Calculated properties

* tetragonal Sc$_{3}$Ga$_{2}$Ge$_{3}$ (space group I4cm, tetragonal): r²SCAN 400–700 nm absorption cross section per volume of a sphere in water in the small-particle limit 12 μm²/μm³, 700–1350 nm absorption cross section per volume of a sphere in water in the small-particle limit 4.0 μm²/μm³